First-principles data

Al2Se2Te [R-3m, #166] by PBE+D3 => formation energy per atom -0.66 eV per atom
PbZn4S4Se [R3m] by MACE-MPA-0 (machine-learned potential) => formation energy per atom -0.67 eV per atom